DFT results

The neutral point defect V_La in orthorhombic La₂S₅Zr [Pnma, no. 62] was studied in DFT (r2SCAN), where its net magnetic moment of the vacancy supercell relative to the pristine supercell equals 0.00 μ_B. A neutral V vacancy in HfVIr [Cmcm] was studied in DFT (r2SCAN), where its net magnetic moment of the vacancy supercell relative to the pristine supercell equals 0.00 μ_B. A neutral N vacancy in WN2 [P6422] was studied in DFT (r2SCAN), where its net magnetic moment of the vacancy supercell relative to the pristine supercell equals 0.00 μ_B. Within DFT (r2SCAN), the neutral point defect V_S in orthorhombic GePtS [Pca2₁, no. 29] is found to have a net magnetic moment of the vacancy supercell relative to the pristine supercell of 0.00 μ_B. Within DFT (r2SCAN), the neutral point defect V_Mg in rhombohedral Bi₃Li₃Mg₅Pb [R3m, no. 160] is found to have a net magnetic moment of the vacancy supercell relative to the pristine supercell of 0.00 μ_B. Within r2SCAN+rVV10, the neutral point defect V_Te in rock salt SnTe [Fm3̄m, no. 225] is found to have a net magnetic moment of the vacancy supercell relative to the pristine supercell of 0.00 μ_B. Within DFT (r2SCAN), a neutral O vacancy in GdNi7O12 [Im-3] is found to have a net magnetic moment of the vacancy supercell relative to the pristine supercell of 0.14 μ_B. Within DFT (r2SCAN), the neutral point defect V_Cu in orthorhombic CeCuIr [Imma, no. 74] is found to have a net magnetic moment of the vacancy supercell relative to the pristine supercell of 0.06 μ_B. Within r2SCAN+U, the neutral point defect V_Mo in orthorhombic Cr₂Mo₃O₁₂ [Pbcn, no. 60] is found to have a net magnetic moment of the vacancy supercell relative to the pristine supercell of 2 μ_B. Within r2SCAN+rVV10, the neutral point defect V_Te in tetragonal ordered In₀.₅Al₀.₅Te [I4/mcm, no. 140] is found to have a net magnetic moment of the vacancy supercell relative to the pristine supercell of 0.00 μ_B. The neutral point defect V_S in tetragonal GeLi₂PbS₄ [I4̄2m, no. 121] was studied in DFT (r2SCAN), where its net magnetic moment of the vacancy supercell relative to the pristine supercell equals 0.00 μ_B. Within r2SCAN+U, the neutral point defect V_O in orthorhombic O₇Ta₂U [Imma, no. 74] is found to have a net magnetic moment of the vacancy supercell relative to the pristine supercell of 0.00 μ_B.